{"compound": "ScZrW4", "space_group": "F-43m, No. 216", "method": "HSE", "remark": "doubtful: it includes the strain energy of another functional's geometry", "formation enthalpy [eV/atom]": -0.01}
{"compound": "SrHgSn", "space_group": "P63mc", "system": "+2% uniaxial strain along [0001]", "method": "HSE", "remark": "without LO-TO splitting", "highest optical phonon frequency at Γ [cm^-1]": 136}
{"compound": "Cs2Pt", "space_group": "Fm-3m, No. 225", "method": "PBE0", "calculated lowest direct bandgap [eV]": 2.775}
{"compound": "Co3PtNi2", "space_group": "P3m1", "method": "r²SCAN", "magnetic moment [μB per atom]": 1.23}
{"compound": "β-MoB", "system": "+0.8% biaxial strain in the (001) plane", "method": "rev-vdW-DF2", "DOS near E_F (about ±0.2 eV) [states/eV per atom]": 0.475, "average Fermi velocity [10⁵ m/s]": 5.666, "strain energy per atom [meV per atom]": 2.312, "average in-plane stress (tensile positive) [GPa]": 4.596}
{"compound": "Sr4BaTe5", "space_group": "I4/mmm", "method": "PET-OMat-S (machine-learned potential)", "stiffness matrix element C44 [GPa]": 13.71, "polycrystalline Poisson's ratio ν (Hill average)": 0.245, "polycrystalline longitudinal sound velocity [km/s]": 3.455, "speed of sound (shear waves, polycrystal) [km/s]": 2.007, "Debye temperature Θ_D from the average sound velocity [K]": 194.8}
{"compound": "NiCu4Sn", "space_group": "F-43m", "method": "GGA-PBEsol", "calculated E_g [eV]": 0.00}
{"compound": "GaAl4N5", "space_group": "Imm2, No. 44", "method": "HSE", "calculated lowest direct bandgap [eV]": 4.400}
{"compound": "SnO2", "space_group": "Pbca", "method": "r²SCAN", "calculated E_g [eV]": 2.03, "observed": "SnO2 (P42/mnm): band gap 3.5 eV (approximate)"}
{"compound": "LaNiCu2", "space_group": "R-3m", "method": "GGA-PBEsol", "ρ_0λ averaged over transport directions [10⁻¹⁶ Ω m²]": 10.51, "ρ_0λ within the basal plane [10⁻¹⁶ Ω m²]": 8.935, "bulk resistivity × MFP, c direction [10⁻¹⁶ Ω m²]": 16.23, "polycrystalline Poisson's ratio ν (Hill average)": 0.395, "polycrystalline longitudinal sound velocity [km/s]": 3.977, "speed of sound (shear waves, polycrystal) [km/s]": 1.660}
{"compound": "RhPt5", "space_group": "C2/m, No. 12", "system": "+3.6% uniaxial strain along [100], other dimensions held", "method": "HSE", "DOS near E_F (about ±0.2 eV) [states/eV per atom]": 1.332, "strain energy per atom [meV per atom]": 19.61, "applied uniaxial stress (σ > 0 for tension) [GPa]": 10.73}
{"compound": "Pb2AlTaO6", "space_group": "Fm-3m", "method": "GAM", "harmonic mean of the directional hole effective masses [m₀]": 0.503, "shear modulus (VRH average) [GPa]": 78.64, "Hill-averaged Young's modulus [GPa]": 203.0, "stiffness matrix element C11 [GPa]": 226.3, "stiffness matrix element C12 [GPa]": 129.3}